Simulation summary

Within LAK on r²SCAN geometries, 4H-SiC (P63mc) with a substitutional Tl concentration of 3.0×10²¹/cm³ (6.25% of Si lattice sites) (neutral dopants periodically arranged on hexagonal sites (4 C neighbors, symmetry 3m), undoped lattice constants from r2SCAN, SOC omitted) (remark: not checked against measurements) is found to have a calculated band gap of the undoped host of 3.008 eV.

diamond (Fd-3m) with Ge on 0.781% of the C sites (1.4×10²¹ cm⁻³) (periodic array of neutral dopants, at the undoped r2SCAN lattice, no spin-orbit coupling) was studied in TASK on r²SCAN geometries (remark: not checked against measurements), where its calculated band gap of the undoped host equals 4.302 eV and its calculated gap between the doped cell's filled and empty bands (at the sampled k-points) equals 4.169 eV.

Within HSE06 on r²SCAN geometries, AlSb (F-43m) with Ge on 3.12% of the Al sites (5.4×10²⁰ cm⁻³) (periodic array of neutral dopants, at the undoped r2SCAN+rVV10 lattice, no spin-orbit coupling) (remark: not checked against measurements) is found to have a calculated band gap of the undoped host of 1.739 eV and a calculated change in the band gap on doping (between the host-like band edges) of 0.026 eV.

MgZnO2, Pmc2₁ phase, with 6.25% of Zn replaced by Sn (1.3 × 10^21 cm^-3) (ordered alloy, periodic dopants in charge state q = 0, undoped lattice parameters from r2SCAN, w/o SOC) was studied in TASK on r²SCAN geometries (remark: not checked against measurements), where its calculated band gap of the undoped host equals 3.779 eV and its calculated gap between the doped cell's filled and empty bands (at the sampled k-points) equals 2.446 eV.

Within LAK on r²SCAN geometries, InN (P63mc) with Te on 1.39% of the N sites (4.5×10²⁰ cm⁻³) (periodic array of neutral dopants, at the undoped r2SCAN lattice, no spin-orbit coupling) (remark: not checked against measurements) is found to have a calculated band gap of the undoped host of 0.345 eV.